Computed values

When a silver–fluorine defect pair (AgZn–FO) in ZnO (charge +1, spin 1/2, about Cs symmetry, nucleus: Zn with 4 O at 1.96 to 1.98 Å, 3.53 Å from the atom with the most spin) is calculated with PBEsol on HSE06 geometries (remark: the isotropic part lacks core polarization), the ⁶⁷Zn Fermi contact parameter a is -2.78 MHz and the ⁶⁷Zn anisotropic hyperfine constant b (A∥ = a + 2b) is 1.18 MHz.